In experiments on PtTe2 (P-3m1), the density is 9.8 g/cm³ (CdI2 type, single crystal, slightly Pt-deficient, trace S, hydrostatic weighing). 1T-PtTe2 was studied in r2SCAN+D4, where its D_calc equals 9.91 g cm⁻³, its signed distance to the hull of all other phases (positive above) equals -81 meV/atom and its DOS at the Fermi level equals 0.40 per eV per atom.

Within r2SCAN+rVV10, Zn2GeTe4 (space group I-42m) is found to have a mean atomic volume of 30 Å3/atom.

NdAgO2 (space group R-3m) was studied in HSE06 (remark: 4f levels left out), where its calculated lowest direct bandgap equals 4.21 eV and its calculated E_g (with SOC) equals 3.91 eV.

Within r2SCAN, at 300 K with vibrations, Sc2TiN3 (space group I4/mmm) is found to have a vibrationally corrected r²SCAN volume at 300 K of 10.78 Å3/atom.

Within r2SCAN, Ag2MgSiSe4 (space group Pc) is found to have a modulus of elasticity in shear of 15 GPa and a Young's modulus of 40 GPa.

Tb2Sn2O7 (space group Fd-3m) was studied in r2SCAN, where its bulk modulus equals 189 GPa.

Within linear response in r2SCAN, Sc3PdGa3 (space group Cmcm) (spin-orbit: if heavy) is found to have an electron-phonon coupling constant of 0.65.

The (20-3) surface of WCl4 (space group C2/m) was studied in r2SCAN+rVV10, where its surface formation energy equals 0.2 J/m^2.

Within linear response in r2SCAN, Ca3RhGa3 (space group Imm2) (spin-orbit: if heavy) is found to have a λ_ep (r2SCAN, with any SOC correction) of 0.45.

Within r2SCAN, La4O4Se2S (space group Amm2) is found to have a r2SCAN high-frequency relative permittivity of 6.61.

Ba3SeO6 (space group C2/m) (wavelength: 193) was studied in HSE06 with independent particles, where its α_HSE06(193 nm) equals 22.81 per μm, its electronic dielectric constant ε_∞ (HSE06, IPA) equals 3.64 and its HSE06 Abbe number equals 43.2.

Within r2SCAN+U+rVV10, LuWO4 (space group P-1) is found to have an ε(0) of 24.